DFT results

When Ta₃Mo (P4/nmm, #129) is calculated with mBEEF, the DOS near EF (about ±0.4 eV) is 1.082 states/eV per atom.
When a Hf dopant on a Ta site (Hf_Ta) in Ta₂WGe₃Si₃ (C2, #5) (1 in 6) is calculated with DFT (r2SCAN), the DOS near EF (about ±0.4 eV) is 0.275 states/eV per atom.
When Sn2AsTe (P-3m1) is calculated with r²SCAN+SOC, the DOS near EF (about ±0.4 eV) is 0.437 states/eV per atom.
When TiMnTe₈ (P422, #89) is calculated with PBEsol+SOC, the DOS near EF (about ±0.4 eV) is 0.514 states/eV per atom, the maximum local spin moment is 2.650 Bohr magnetons, the largest absolute orbital contribution to an atom's magnetic moment is 0.054 Bohr magnetons and the formation energy referenced to the P4/mcc phases of TiTe₄ and MnTe₄ is 9.911 meV per atom.
When a Ta dopant on a Zr site (Ta_Zr) in ZrPt₅Sb (P4/mmm, #123) (1 in 4) is calculated with DFT (r2SCAN), the DOS near EF (about ±0.4 eV) is 0.486 states/eV per atom.
We ran hybrid DFT (HSE06) on a N dopant on an O site (N_O) in La₃SnO₂ (I4/mmm, #139) (1 in 10) and found that its DOS near EF (about ±0.4 eV) is 0.257 states/eV per atom.
When HfTi₃V₆Mo₄ (Cm, #8) is calculated with hybrid DFT (HSE06), the DOS near EF (about ±0.4 eV) is 0.900 states/eV per atom.
When a neutral Al-on-Sn antisite in Sc6AlSn (P4/mmm) (32-atom cell) is calculated with DFT (r2SCAN), the DOS near EF (about ±0.4 eV) is 1.389 states/eV per atom.
We ran DFT (LDA) on a neutral Se-on-Zr antisite in WC-type ZrSe (P-6m2) (54-atom cell) and found that its DOS near EF (about ±0.4 eV) is 0.308 states/eV per atom.
We ran hybrid DFT (HSE06) on CaCo₃B₂ (P6/mmm, #191) and found that its DOS near EF (about ±0.4 eV) is 0.161 states/eV per atom.
When Ni substituting for Li in Li2OsCl6 (R-3) (1 in 8) is calculated with DFT (r2SCAN), the DOS near EF (about ±0.4 eV) is 0.289 states/eV per atom, the spin polarization near the Fermi level is -96.69 %, the total spin magnetic moment of the cell is 9 Bohr magnetons and the maximum local spin moment is 1.583 Bohr magnetons.
We ran DFT (r2SCAN) on Ba₃ZrCr₂O₉ (P3̄m1, #164) and found that its DOS near EF (about ±0.4 eV) is 0.355 states/eV per atom, its spin polarization near the Fermi level is 99.96 % and its maximum local spin moment is 1.891 Bohr magnetons.
We ran DFT (PBEsol) on a P dopant on a Se site (P_Se) (4-fold site) in LaMo₆Se₈ (R3̄, #148) (1 in 16) and found that its DOS near EF (about ±0.4 eV) is 0.386 states/eV per atom.
We ran optPBE-vdW on a B dopant on a N site (B_N) (site 4 of 8) in Ti₂Mo₅CrN₈ (P3m1, #156) (12.5% B) and found that its DOS near EF (about ±0.4 eV) is 0.453 states/eV per atom, its total spin magnetic moment of the cell is 0.000 Bohr magnetons and its maximum local spin moment is 0.000 Bohr magnetons.
We ran DFT (r2SCAN) on Ca₆ZnAl (C2/m, #12) and found that its DOS near EF (about ±0.4 eV) is 0.774 states/eV per atom.
We ran r²SCAN+SOC on Ru3Al2B2 (Cmmm) and found that its DOS near EF (about ±0.4 eV) is 0.388 states/eV per atom.